rSCAN predicts that Al3MoHf2 (R-3m, No. 166) has a computed VBM–CBM gap of 0.00 eV.

PBEsol+DMFT gives In2Sn5TiO2 (I4/mmm, No. 139) a computed VBM–CBM gap of 0.00 eV.

MS-B86bl predicts that GaZnAgTi (Pmmm, No. 47) has a computed VBM–CBM gap of 0.00 eV.

HSE06 gives rhombohedral NbKO3 a computed VBM–CBM gap of 3.90 eV.